First-principles data

| Crystal | Space group | Case | Method | Remark | Result |
|---|---|---|---|---|---|
| GaSBr | Pmn21, no. 31 | - | r2SCAN+D4 | - | mean electron mass 0.36 m_e |
| HfZr3Nb4N4 | I4mm, no. 107 | - | r2SCAN meta-GGA | - | calculated band gap 0.00 eV |
| K2HfCl4Br2 | I4/m, no. 87 | - | r2SCAN+D3(BJ)-ATM | - | lowest optical phonon at the zone centre (negative if imaginary) 35.62 cm⁻¹; mean electronic relative permittivity 2.955; long-wavelength refractive index (mean over directions) 1.719; birefringence (extraordinary less ordinary index) 0.043 |
| BaCa4Cd | P4/mmm, no. 123 | +3% equibiaxial strain in (001) | HSE06 hybrid DFT | - | lowest optical phonon at the zone centre (negative if imaginary) 38.95 cm⁻¹ |
| MgAs2O6 | C2/m | - | HSE06 hybrid DFT | without LO-TO splitting | top optical phonon 991 cm-1 |
| Ba2RuRhGe2 | P-4m2, no. 115 | - | r2SCAN-L | - | density of states within about 0.2 eV of the Fermi level 0.576 states/eV per atom |
| Mg4Te3Se | P63mc, no. 186 | - | DFT (PBEsol) | - | mean lattice thermal conductivity at 300 K 5.619 W/(m K); lattice thermal conductivity across the c axis at 300 K 5.231 W/(m K); lattice thermal conductivity along the c axis at 300 K 6.393 W/(m K); mean lattice thermal conductivity at 300 K with a single isotope of each element 5.767 W/(m K) |
| CaYRh2 | Fm-3m | - | r2SCAN+SOC | - | volume 19.6 Å³/atom |
| Zn3SSeTe | Cm, no. 8 | +3.38% shear, axes [001] and [010] | HSE06 hybrid DFT | - | calculated band gap 2.11 eV |
| In2B3P4As | R3m, no. 160 | - | HSE06 hybrid DFT | - | calculated band gap 0.00 eV |
| Mg3CdZn4Se8 | P3m1, no. 156 | - | r2SCAN meta-GGA | without LO-TO splitting | top optical phonon 337 cm-1 |
| PbCd3S2Te2 | P3m1, no. 156 | same cell size and shape as HgCd3S2Te2 | HSE06 hybrid DFT | - | calculated band gap 1.23 eV |
| BaLaCoO4 | I4mm | - | DFT (PBEsol) | without LO-TO splitting | top optical phonon 603 cm-1 |
| LaMnGa | P4/nmm, no. 129 | - | DFT (PBEsol) | not the ground state | volume 21.1 Å³/atom |
| Mo3Al5 | Cmmm, no. 65 | same cell size and shape as Ta3Al5 | DFT-LDA | - | density of states within about 0.2 eV of the Fermi level 0.832 states/eV per atom |
| LaNi3ZnAl | P2/m, no. 10 | - | DFT-LDA | - | density of states within about 0.2 eV of the Fermi level 0.757 states/eV per atom |